According to r²SCAN with independent particles and HSE06's gap, at 589 nm, calcium metatantalate (CaTa2O6) in Pmc2_1, No. 26 (gap: HSE06, wavelength: 589, thickness: 500) has a refractive index at 589 nm (for photon energies below the direct gap) of 2.13 and a double refraction at 589 nm (if that is longer than the direct-gap wavelength) of 0.021.